PBEsol+SOC predicts that SrCo3AlGa (space group P63/mmc) has a net magnetization of 0.35 Bohr magnetons per atom.

MACE-MPA-0 (machine-learned potential) gives Li2Ca4PNSe2 (space group I4/mmm) a ΔH_f of -1.18 eV/atom.

LDA gives Mg5ZnO6 (space group P-3m1) a calculated band gap E_g of 3.54 eV.

PBEsol+D3(BJ) predicts that In2TeS4 (space group C2/m) (-1.5% biaxial strain in the (001) plane) (remark: doubtful: it relaxed to a cell whose proportions differ from the given one's by over 8%) has an E_strain of 2.090 meV/atom and an average in-plane stress (tensile positive) of -0.929 GPa.